We ran r²SCAN+D4 on Ta4Sb7Se17 (space group P3) and found that its volume is 26.0 Å³ per atom.